Simulation summary

| compound | symmetry | method | formation energy [eV per atom] |
|---|---|---|---|
| Tl2Cu2SnS4 | Ibam, #72 | HSE06+D3 | -0.40 |